Simulation summary

With HSE06, we obtain for BaCl8Ga2Zr in P2/m a calculated lowest direct bandgap of 3.00 eV and a calculated band gap with SOC of 2.90 eV.